crystal & symmetry & system & method & remark & result \\
\hline
Ti$_{2}$GeN & R-3m, #166 & - & GAM & - & average DOS within approximately ±0.4 eV of the Fermi level 0.724 states/eV per atom \\
titanium tantalum niobium carbide TiTa$_{2}$NbC$_{4}$ & P4/mmm, #123 & neutral antisite Nb on the Ti sublattice, periodic cell with 32 atoms & DFT (PBEsol) & - & average DOS within approximately ±0.4 eV of the Fermi level 0.321 states/eV per atom \\
Sr$_{2}$MnO$_{3}$Cl & P4/nmm, #129 & - & r2SCAN meta-GGA & - & average DOS within approximately ±0.4 eV of the Fermi level 0.164 states/eV per atom; degree of spin polarisation around E$_{F}$ 100 %; highest spin moment of any atom 3.428 Bohr magnetons \\
intermetallic V$_{3}$WMn$_{4}$ & Pmmm, #47 & - & r2SCAN meta-GGA & - & average DOS within approximately ±0.4 eV of the Fermi level 0.582 states/eV per atom \\
intermetallic Co$_{2}$Pd$_{3}$Ni & Cm, #8 & Zn-on-Ni substitution, substitution level 1/6 & r2SCAN meta-GGA & - & average DOS within approximately ±0.4 eV of the Fermi level 0.838 states/eV per atom; degree of spin polarisation around E$_{F}$ -64.92 %; net spin magnetic moment per cell 33.42 Bohr magnetons; highest spin moment of any atom 2.177 Bohr magnetons \\
intermetallic Ta$_{2}$NbW$_{5}$ & Pmm2, #25 & neutral antisite W on the Nb sublattice, periodic cell with 32 atoms & SOGGA & - & average DOS within approximately ±0.4 eV of the Fermi level 0.764 states/eV per atom \\
cobalt carbide Co$_{2}$C & Pnnm, #58 & Bi-on-Co substitution, substitution level 1/16 & DFT (PBEsol) & - & average DOS within approximately ±0.4 eV of the Fermi level 0.905 states/eV per atom \\
Sr5Ge3 & I4/mcm & La substituting for Sr (4-fold site), 5% La & TM & doubtful: the average over energy may be far from the value at the Fermi level itself, and can even change the other way & average DOS within approximately ±0.4 eV of the Fermi level 0.436 states/eV per atom \\
intermetallic Ta$_{7}$Rh$_{6}$ & R-3m, #166 & - & r2SCAN+D3(BJ)-ATM+SOC & - & average DOS within approximately ±0.4 eV of the Fermi level 0.799 states/eV per atom \\
Y$_{3}$GeTe$_{2}$ & Immm, #71 & neutral Y vacancy defect (site 2 of 2), periodic cell with 30 atoms & HSE06 hybrid DFT & - & average DOS within approximately ±0.4 eV of the Fermi level 0.185 states/eV per atom \\
yttrium palladium phosphide YPd$_{4}$P$_{2}$ & P4$_{2}$/mnm, #136 & neutral P vacancy defect, periodic cell with 28 atoms & MS0 & - & average DOS within approximately ±0.4 eV of the Fermi level 0.538 states/eV per atom \\
intermetallic TiFeIrGa & F-43m, #216 & - & DFT (PBEsol) & - & average DOS within approximately ±0.4 eV of the Fermi level 0.333 states/eV per atom \\